DFT results

[RPA@r²SCAN] Sc2CI2 (R-3m), initial space group C2/m: formation energy = -1.2 eV per atom
[optB88-vdW] CuRh (Pm-3m): formation energy = 0.2 eV per atom
[PBEsol] Cu2AlIr3 (P4mm): formation energy = -0.2 eV per atom
[optPBE-vdW] AgPd2Sb (P4/mmm): formation energy = -0.2 eV per atom